DFT results

| crystal | case | theory | remark | result |
|---|---|---|---|---|
| amorphous InGaZnO4 (cooled at 270 K/ps) | O atom (bonded to 1 In, 1 Ga and 1 Zn; 3.10 Å from the defect) at an O vacancy holding one H (charge +1; as H on metal; the missing O was bonded to 2 In, 1 Ga and 1 Zn; nearest metals Ga at 1.8 Å, Zn at 2.2 Å, In at 2.6 Å, In at 2.8 Å and Ga at 3.3 Å) | r2SCAN | such values missed their lab check; a learned potential made the glass | electric quadrupole coupling constant C_Q of the O-17 nucleus 5.65 MHz; electric field gradient asymmetry parameter 0.15 |
| hydroxylated α-cristobalite SiO2(101) (single silanols, 4.9 OH/nm²) | surface O atom (bonded to Si, and to Hf of the adsorbate; 0.3 Å below the adsorbate-free surface's top heavy atom) beside the adsorbed product of the step O-HfCl3* + NH3 → O-HfCl2(NH2)* + HCl (earlier: HfCl4 binds at O-H and loses Cl as HCl), adsorbate coverage of 0.61 per nm² | PBEsol ΔSCF on r²SCAN+rVV10 geometries | its lab check passed, but had no case like this; the product may have lower forms | O 1s core ionization energy (relative to the vacuum level of the surface with no adsorbate, calibrated using one experimental peak) 537.19 eV; O 1s BE shift from the substrate signal -0.75 eV |